According to DFT (r2SCAN), lanthanum(III) fluoride (Pmmn) has a wavenumber ν̃ of the most intense IR line of 173 cm⁻¹, an IR intensity of the most intense mode of 459 km/mol, a total IR intensity of 1308 km/mol and a maximum polar-mode LO frequency ω_LO of 477 cm⁻¹. According to r²SCAN+U, AlMoO(PO4)2 (P4/ncc) (at 300 K) has a 50% thermal conductivity accumulation frequency at 100 nm grain size of 90 cm⁻¹ and a 90% thermal conductivity accumulation frequency at 100 nm grain size of 481 cm⁻¹. According to r²SCAN and r²SCAN+rVV10, Cs3Mg2Cl7 (I4/mmm) has a high-frequency dielectric constant ε_∞ of 2.73, a lattice contribution to the static dielectric constant of 3.76, an optical index n of 1.65, a birefringence magnitude of 0.011, a below-bandgap Fresnel reflectance of 0.060 and an electronic contribution to the polarizability of 29.8 Å³ per formula unit. According to r²SCAN with spin–orbit coupling, holes in Sn3Se2S2 (C2/m) (remark: The undoped crystal's own electrons and holes change the coefficient by 10 μV/K or more up to 10¹⁸ per cm³ at 600 K and up to 10¹⁹ at 900 K, and the second set's often at heavier doping and lower temperature too. Those values, of which some even have their sign reversed, hang on the gap, and on giving electrons and holes the same relaxation time. r2SCAN usually makes a gap too narrow. HSE06 gives these bands a gap of 0.94 eV) has a maximum PF/τ at room temperature of 6.4 ×10¹⁰ W/(m K² s), a maximum PF/τ at 600 K of 14 ×10¹⁰ W/(m K² s) and a maximum PF/τ at 900 K of 21 ×10¹⁰ W/(m K² s). According to HSE06 with spin–orbit coupling, holes in Sr5P4 (Cmce) has a Seebeck coefficient α for a doping density of 1e+18/cm³ at 900 K of 641 μV K⁻¹, a Seebeck coefficient α for a doping density of 1e+19/cm³ at 900 K of 445 μV K⁻¹, a Seebeck coefficient α for a doping density of 1e+20/cm³ at 900 K of 248 μV K⁻¹ and a Seebeck coefficient α for a doping density of 1e+21/cm³ at 900 K of 74 μV K⁻¹. According to PBEsol on HSE06 bands with spin–orbit coupling, holes in ordered AlSb0.25As0.75 (P-43m) has a phonon cutoff energy of 48 meV. At the DFT (r2SCAN) level, FeTa3S6 (P6322) (remark: without LO-TO splitting) shows a highest optical phonon frequency at Γ of 394 cm⁻¹. According to r²SCAN with spin–orbit coupling, holes in zinc chromate(VI) (Cmcm) has a Seebeck coefficient α for a doping density of 1e+18/cm³ at 600 K of 680 μV K⁻¹, a Seebeck coefficient α for a doping density of 1e+19/cm³ at 600 K of 482 μV K⁻¹, a Seebeck coefficient α for a doping density of 1e+20/cm³ at 600 K of 293 μV K⁻¹ and a Seebeck coefficient α for a doping density of 1e+21/cm³ at 600 K of 152 μV K⁻¹. At the DFT (r2SCAN) level, CaB4S7 (Pmn21) shows a u_rms(Ca) along a at 298 K of 0.140 Å, a u_rms(Ca) along b at 298 K of 0.130 Å, a 298 K rms displacement ⟨u_c²⟩^(1/2) of calcium atoms of 0.172 Å, a u_rms(B) along a at 298 K of 0.078 Å, a u_rms(B) along b at 298 K of 0.078 Å and a 298 K rms displacement ⟨u_c²⟩^(1/2) of boron atoms of 0.077 Å. At the DFT (r2SCAN) level, thiospinel copper thiochromite shows a frequency of the highest phonon mode of 384 cm⁻¹, a DOS-weighted average phonon frequency ω_av of 236 cm⁻¹, a Debye temperature θ_D from the average phonon frequency of 453 K, a largest frequency gap in the phonon band structure of 30 cm⁻¹, a zero-point vibrational energy of 44.0 meV atom⁻¹ and a mass-specific isochoric heat capacity at 298 K of 0.524 J/g·K. According to DFT (r2SCAN), Ba2MgF6 (P-3m1) has an average on-site IFC (Ba) of 102 N/m, an average on-site IFC (Mg) of 212 N/m and an average on-site IFC (F) of 84 N/m. At the HSE06 with spin–orbit coupling level, electrons in Ba4InNbO8 (Cmmm) shows a Seebeck coefficient α for a doping density of 1e+18/cm³ at 600 K of -639 μV K⁻¹, a Seebeck coefficient α for a doping density of 1e+19/cm³ at 600 K of -442 μV K⁻¹, a Seebeck coefficient α for a doping density of 1e+20/cm³ at 600 K of -253 μV K⁻¹ and a Seebeck coefficient α for a doping density of 1e+21/cm³ at 600 K of -114 μV K⁻¹. At the DFT (r2SCAN) level, BiScIrO6 (P-31c) (at 300 K) shows an a-axis lattice thermal conductivity of 2.4 W/m·K, a lattice contribution to the b-axis thermal conductivity of 2.4 W/m·K and a κ_lat (c axis) of 2.3 W/m·K. At the DFT (r2SCAN) level, Sr3ZnNb2O9 (P-3m1) (remark: has imaginary modes) shows a high-frequency dielectric constant ε_∞ of 4.47, an optical index n of 2.12, a birefringence magnitude of 0.026, a below-bandgap Fresnel reflectance of 0.128, an electronic contribution to the polarizability of 24.9 Å³ per formula unit and a maximum polar-mode LO frequency ω_LO of 849 cm⁻¹. At the r²SCAN+U level, BaCo3(P2O7)2 (P21/c) (at 300 K) shows a phonon frequency at which cumulative κ_lat reaches 50% of the total of 54 cm⁻¹ and a phonon frequency at which cumulative κ_lat reaches 90% of the total of 170 cm⁻¹. According to r²SCAN+rVV10, BaC2O4·2H2O (P21/c) has a mass-specific isochoric heat capacity at 298 K of 0.666 J/g·K. According to r²SCAN and r²SCAN+rVV10, Ba2GeS4 (P21/m) has a high-frequency dielectric constant ε_∞ of 4.70, a lattice contribution to the static dielectric constant of 7.96, an optical index n of 2.17, a birefringence magnitude of 0.046, a below-bandgap Fresnel reflectance of 0.136 and an electronic contribution to the polarizability of 25.2 Å³ per formula unit. According to DFT (r2SCAN), Ba2NdRuO6 (C2/m) has a shortest Ru–O bond length of 1.96 Å, a shortest Nd–O bond length of 2.32 Å and a shortest Ba–O bond length of 2.78 Å. At the DFT (r2SCAN) level, gamma''-NbNi3 (I4/mmm) (remark: without LO-TO splitting) shows a highest optical phonon frequency at Γ of 243 cm⁻¹. According to r²SCAN+U, MgFeIrO6 (P-31c) has an rms atomic displacement of magnesium per Cartesian direction at 0 K of 0.050 Å, an rms atomic displacement of iron per Cartesian direction at 0 K of 0.042 Å, an rms atomic displacement of iridium per Cartesian direction at 0 K of 0.025 Å and an rms atomic displacement of oxygen per Cartesian direction at 0 K of 0.053 Å. At the r²SCAN with spin–orbit coupling level, electrons as charge carriers in KErS2 (R-3m) shows a Seebeck coefficient α for a doping density of 1e+18/cm³ at 600 K of -626 μV K⁻¹, a Seebeck coefficient α for a doping density of 1e+19/cm³ at 600 K of -428 μV K⁻¹, a Seebeck coefficient α for a doping density of 1e+20/cm³ at 600 K of -236 μV K⁻¹ and a Seebeck coefficient α for a doping density of 1e+21/cm³ at 600 K of -83 μV K⁻¹. At the DFT (r2SCAN) level, Gd(SO4)F (Pnma) shows an energy above the hull (EAH) of 0.0 meV atom⁻¹, a cohesive energy (E_coh) of 5.45 eV atom⁻¹ and a ρ of 4.72 g/cm3. According to r²SCAN+rVV10, BiAl2Se4 (P4/nnc) (at 300 K) has an a-axis lattice thermal conductivity of 2.5 W/m·K, a lattice contribution to the b-axis thermal conductivity of 2.5 W/m·K and a κ_lat (c axis) of 4.9 W/m·K. At the HSE06 with spin–orbit coupling level, holes in BaHfSi3O9 (P-6c2) shows a Seebeck coefficient α for a doping density of 1e+18/cm³ at 900 K of 796 μV K⁻¹, a Seebeck coefficient α for a doping density of 1e+19/cm³ at 900 K of 597 μV K⁻¹, a Seebeck coefficient α for a doping density of 1e+20/cm³ at 900 K of 399 μV K⁻¹ and a Seebeck coefficient α for a doping density of 1e+21/cm³ at 900 K of 201 μV K⁻¹.